Calculations on Ca5SrSe6 (space group C2/m, No. 12) (at T = 300 K) with r2SCAN+rVV10 yield a median heat-carrier MFP of 42 nm, a median heat-carrier speed of 2.4 km/s and a thermal-conductivity-weighted median phonon lifetime of 16 ps.

Calculations on MgCdTe2 (space group Pmn21) with r2SCAN+rVV10 and r2SCAN yield an elastic stiffness C11 of 59.0 GPa, an elastic stiffness C12 of 33.9 GPa, an elastic stiffness C13 of 28.4 GPa, an elastic stiffness C22 of 57.4 GPa, an elastic stiffness C23 of 27.6 GPa and an elastic stiffness C33 of 67.7 GPa.

Calculations on CuGdS2 (space group P21/c, No. 14) (at T = 300 K) with DFT-r2SCAN yield a phonon frequency at 50% of cumulative κ_lat (grain size 100 nm) of 44 1/cm and a phonon frequency at 90% of cumulative κ_lat (grain size 100 nm) of 127 1/cm.

Calculations on conduction-band electrons in Sc2C3O9 (space group I213, No. 199) with HSE06+SOC (remark: The electrons are so heavy that they may hop rather than move in bands, which the calculation assumes) yield a Seebeck coefficient at 900 K and a carrier concentration of 1e+18 cm⁻³ of -870 μV K⁻¹, a Seebeck coefficient at 900 K and a carrier concentration of 1e+19 cm⁻³ of -671 μV K⁻¹, a Seebeck coefficient at 900 K and a carrier concentration of 1e+20 cm⁻³ of -473 μV K⁻¹ and a Seebeck coefficient at 900 K and a carrier concentration of 1e+21 cm⁻³ of -274 μV K⁻¹.

Calculations on valence-band holes in VP2 (space group C2/m, No. 12) with r2SCAN+SOC (remark: The undoped crystal's own electrons and holes change the coefficient by 10 μV/K or more up to 10²¹ per cm³ at 300 K, up to 10²¹ at 600 K and up to 10²¹ at 900 K, and the second set's often at heavier doping and lower temperature too. Those values, of which some even have their sign reversed, hang on the overlap, and on giving electrons and holes the same relaxation time. r2SCAN can close a real gap. HSE06 gives these bands no gap) yield a Seebeck coefficient at 900 K and a carrier concentration of 1e+18 cm⁻³ of -7 μV K⁻¹, a Seebeck coefficient at 900 K and a carrier concentration of 1e+19 cm⁻³ of -6 μV K⁻¹, a Seebeck coefficient at 900 K and a carrier concentration of 1e+20 cm⁻³ of 0 μV K⁻¹ and a Seebeck coefficient at 900 K and a carrier concentration of 1e+21 cm⁻³ of 50 μV K⁻¹.

With DFT-r2SCAN, we obtain for HfCrAgS4 (space group Imma, No. 74) (at T = 300 K) an a-axis κph within one 100 nm crystallite of 2.4 W/(m·K), a b-axis lattice thermal conductivity of a single 100 nm grain of 2.3 W/(m·K) and a phonon thermal conductivity in the c direction inside one 100 nm grain of 1.2 W/(m·K).

Calculations on Be2BaSi2O7 (space group Pmn21, No. 31) with DFT-r2SCAN (remark: signs depend on the cell's orientation) yield an electronic contribution to the electro-optic coefficient r23 of 0.26 pm/V, an electronic contribution to the electro-optic coefficient r42 of 0.27 pm/V, an electronic contribution to the electro-optic coefficient r13 of 0.16 pm/V, an electronic contribution to the electro-optic coefficient r33 of -0.40 pm/V and an electronic contribution to the electro-optic coefficient r51 of 0.16 pm/V.

Calculations on InTeS (space group P21/c, No. 14) with r2SCAN+rVV10 (remark: has imaginary modes; may be too low, without LO-TO splitting) yield a phonon cutoff frequency of 326 1/cm.